DFT results

At the LAK on r2SCAN geometries level, an In atom (bonded to 5 O at 2.04 to 2.20 Å) in amorphous InGaZnO4 of low density (4.75 g/cm³) (defect-free, quenched sample 6) (remark: such values missed their lab check, which had only other elements; a learned potential made the glass) shows a ¹¹⁵In C_Q of -150 MHz.